{"compound": "amorphous InGaZnO₄ with a low mass density of 5.53 g cm⁻³", "system": "In atom (bonded to 6 O at 2.12 to 2.23 Å), sample 5, generated by quenching, no defect introduced", "method": "r2SCAN meta-GGA", "remark": "such values missed their lab check, which had only other elements; a learned potential made the glass", "quadrupole coupling C_Q of ¹¹⁵In [MHz]": 141, "field-gradient asymmetry η": 0.80}
{"compound": "atomic H adsorbed on amorphous HfO2 with 6.7 OH per nm²", "system": "coverage 0.84 per nm²", "method": "HSE06-D3//r2SCAN+rVV10", "remark": "not checked against measurements; one small patch, and a learned potential made the glass", "adsorption energy (negative if bound) [eV]": -0.71, "adsorption energy (against half a free H2 molecule) [eV]": 1.55}
{"compound": "the reaction Al(N(CH3)2)2* + ScCl3* → Al(N(CH3)2)2Cl* + ScCl2* on Al/Sc-terminated Al3Sc(111)", "method": "optB88-vdW//rev-vdW-DF2", "remark": "the same calculation in rev-vdW-DF2 missed its lab check", "activation barrier from the separately adsorbed reactants [eV]": 0.90}
{"compound": "Ga in place of one Mo atom 3.1 Å below the Si-terminated tetragonal MoSi2(112) surface", "method": "RPBE on rescaled rev-vdW-DF2 geometries", "remark": "the same calculation in rev-vdW-DF2 missed its lab check on pure metals", "substitution energy (Ga taken from gaseous GaH3 minus 3/2 H2, Mo returned to solid Mo) [eV]": 2.02, "segregation energy (from the like site 5.0 Å deep, negative if this site is favored) [eV]": -0.47}
{"compound": "rutile TiO2", "system": "(001) film at -1% biaxial strain, space group P42/mnm", "method": "DFT (PBEsol)", "remark": "not checked against measurements", "lowest zone-center optical phonon (24-atom cell, no LO-TO splitting) [cm-1]": 33, "highest zone-center optical phonon (24-atom cell, no LO-TO splitting) [cm-1]": 812}
{"compound": "V₂N", "space_group": "P-31m, No. 162", "system": "vacancy-assisted ruthenium migration, V-site substitutional–vacancy pair, vacancy also on the V site", "method": "RPBE on r2SCAN geometries", "remark": "the same calculation in r2SCAN missed its lab check; a lower path may be missing", "activation energy of diffusion at a fixed vacancy concentration [eV]": 2.18}
{"compound": "the reaction Mo(CO)6(g) + 2 O3(g) → Mo(s) + 6 CO2(g)", "method": "RPBE//rev-vdW-DF2", "remark": "this method missed its lab check, putting depositions too far uphill", "electronic reaction energy [eV]": -16.78, "reaction free energy with each gas at 1 bar (200 °C) [eV]": -18.15, "reaction free energy with each gas at 1 bar (300 °C) [eV]": -18.47, "reaction free energy with each gas at 1 bar (400 °C) [eV]": -18.77}
{"compound": "the reaction CCH2CH2C* + O* → CCH2CHC* + OH* on Ir(211)", "method": "r2SCAN+rVV10//rev-vdW-DF2", "remark": "not checked against measurements", "reaction energy (each species adsorbed separately) [eV]": 0.17}
{"compound": "dissociation of adsorbed Al(CH₃)₃Cl into Al(CH₃)₃* and Cl* on Al-terminated RuAl(100)", "method": "rev-vdW-DF2", "Al-Cl distance in the transition state (breaking bond) [Å]": 3.37, "magnitude of the transition state's imaginary frequency (rigid slab) [cm-1]": 26, "net Bader charge on the adsorbate in the transition state [e]": -1.13, "zero-point correction to the forward barrier [eV]": 0.00}
{"compound": "gaseous ZrBr4", "system": "at 10 Pa with 100 Pa N₂ as the bath gas", "method": "unimolecular rate theory on PBE0-D3(BJ)", "remark": "the same calculation in ωB97M-V missed its lab check on main-group rates", "log10 of an upper bound on the total one-step unimolecular decomposition rate in s⁻¹ (100 °C)": -39.3, "log10 of an upper bound on the total one-step unimolecular decomposition rate in s⁻¹ (200 °C)": -27.4, "log10 of an upper bound on the total one-step unimolecular decomposition rate in s⁻¹ (300 °C)": -20.0, "log10 of an upper bound on the total one-step unimolecular decomposition rate in s⁻¹ (400 °C)": -14.9}
{"compound": "bulk GaAs (F-43m) in which 3.7% of the gallium sites are occupied by tin (impurity density 8.1×10²⁰ cm⁻³)", "system": "periodically repeated neutral dopants, lattice constants fixed at the undoped r2SCAN values, no SOC", "method": "LAK on r2SCAN geometries", "remark": "the same calculation in HSE06 missed its lab check; the sampled k-points may miss some valleys", "Fermi level above the valence band edge [eV]": 1.982, "rise of the absorption edge [eV]": 0.611, "optical effective mass of the electrons [m_e]": 0.222, "unscreened plasma energy [eV]": 2.25}
{"compound": "Cl substituting for Co at the coincidence interface of Si-terminated CoSi2(111) with N-terminated WC-type TaN(0001)", "system": "area per solute 0.86 nm², supercell with 7:12 surface cells, rotation angle 10.9°, in-plane strains in TaN of -2.2% and -2.2%", "method": "DFT (PBEsol)", "remark": "not checked against measurements; an idealized interface, with no sites tried inside the TaN; a lower structure may exist; the clean interface may be only metastable", "segregation energy from a substitutional site in bulk CoSi2 (negative if bound) (most stable site) [eV]": -1.58}
{"compound": "adsorbed bismuth cluster of 6 atoms on graphene", "system": "most stable configuration found, no reaction with the surface", "method": "r2SCAN+rVV10", "remark": "this method missed its lab check", "binding energy per atom against isolated adatoms (positive if bound) [eV]": 1.87, "binding energy per atom against free atoms (positive if bound) [eV]": 2.05, "energy to split into adsorbed clusters of 4 and 2 atoms [eV]": 1.35, "energy to split into adsorbed clusters of 3 and 3 atoms [eV]": 2.51}
{"compound": "the gas-phase ion-pair formation e⁻ + CHClI → CClI⁺ + H⁻ + e⁻", "method": "r2SCAN-D4//ωB97X-D3(BJ)", "remark": "not checked against measurements", "thermochemical threshold energy at 0 K [eV]": 11.53}
{"compound": "Si2ON2", "space_group": "Cmc21", "system": "Re on Si's site, with the pure elements as reservoirs", "method": "HSE06 hybrid DFT", "remark": "a hybrid suits this metal reservoir poorly; not checked against measurements", "formation energy with Fermi level at valence band top (charge -2) [eV]": 15.81, "formation energy with Fermi level at valence band top (charge -3) [eV]": 21.38, "formation energy with Fermi level at valence band top (charge -4) [eV]": 27.75}
{"compound": "the gas-phase dissociation ZnCl(NH2)⁺ → ZnCl⁺ + NH2", "method": "ωB97M-V//ωB97X-D3(BJ)", "remark": "not checked against measurements", "dissociation energy at 0 K [eV]": 2.98}
{"compound": "AlV₂C", "space_group": "P6₃/mmc, No. 194", "system": "vacancy-assisted silicon migration, substituting for Al, as a complex with a vacant Al site", "method": "optB86b-vdW on r2SCAN geometries", "remark": "not checked against measurements", "solute-vacancy binding energy (positive if they attract) [eV]": 0.18}
{"compound": "MgO(100) (clean surface)", "system": "O atom (in C2H3O2; bonded to C, and to Mg of the surface; accepting an H bond from O; one of 2 alike) of reacted acetic acid (split into C2H3O2 (on Mg) and H (on O)), θ = 0.71 nm⁻²", "method": "r2SCAN on r2SCAN+rVV10 geometries", "remark": "other products may be lower", "Bader charge of O (ground state) [e]": -1.31, "Bader charge of O (with the core hole, counting its charge) [e]": -0.74, "adsorbate's gain of Bader electrons with the core hole (which overstates the charge transfer)": 0.11, "range of the initial-state O 1s shifts over the like atoms (highest less lowest) [eV]": 0.08}
{"compound": "dissociation of adsorbed CH₂NCH₂ into adsorbed CH₂NCH and H on Mo/N-terminated β-Mo₂N(001)", "method": "r2SCAN+rVV10//rev-vdW-DF2", "remark": "not checked against measurements; the program warned about an electronic state", "reaction energy (each species adsorbed separately) [eV]": -0.12}
{"compound": "the reaction CH3C(C)O* → CH2C(C)O* + H* on Ru(10-15)", "method": "optB88-vdW//rev-vdW-DF2", "remark": "the same calculation in rev-vdW-DF2 missed its lab check", "activation barrier from the adsorbed reactant [eV]": 0.41}
{"compound": "organosilicate glass (SiCOH) with one methyl group to three Si (modelled as Si30C10O55H30)", "system": "one HCl molecule, at one cell's bottleneck, in a ring of 13 Si and 13 O atoms, centred 1.07 Å from the nearest atom of the undisturbed glass, closest contact H to O 1.76 Å", "method": "r2SCAN+rVV10", "remark": "not checked against measurements; the glass is a bond-switching model; one of the path's saddles is unconfirmed, so the barrier may be too low; the top is approximate, as no saddle converged", "barrier to permeation (highest point of the easiest path through the glass, relative to the free gas) [eV]": 0.25, "barrier to diffusion (highest point of the easiest path through the glass, relative to the lowest site) [eV]": 0.69, "zero-point correction to the barrier to permeation [eV]": 0.06}
{"compound": "coherent epitaxial Ta film on Pt(110)", "system": "θ = 1 ML", "method": "r2SCAN+rVV10", "remark": "the program warned about an electronic state; the slab's magnetism may be an artefact", "work function [eV]": 3.92, "shortest distance from the first layer to substrate Pt [Å]": 2.62, "Bader charge per atom of the first layer [e]": 1.12, "magnitude of the top layer's Hirshfeld spin moment per atom [μB]": 0.69, "top layer's d-band centre relative to the Fermi level [eV]": 0.24}
{"compound": "the aqueous equilibrium [Zn(NH3)3(H2O)3]²⁺ ⇌ [Zn(NH3)3(OH)]⁺ + 2 H2O + H⁺", "method": "r2SCAN-D4/SMD//B3LYP-D4 with 12 explicit outer waters", "remark": "the same calculation in ωB97M-V/SMD missed its lab check; the method's mean absolute error on like measurements is 2.6 log units", "pKa at 25 °C": 6.6}
{"compound": "Si/Ti-terminated TiSi(210) with one Si atom 5.0 Å below the surface replaced by F", "system": "axes b < c < a, F relaxes off the site", "method": "rev-vdW-DF2", "height of F above the clean surface's top atoms [Å]": -4.93, "displacement of F from the lattice site [Å]": 0.81, "distance from F to the nearest Ti [Å]": 1.97, "Bader charge of F [e]": -0.84, "largest displacement of a host atom [Å]": 0.13}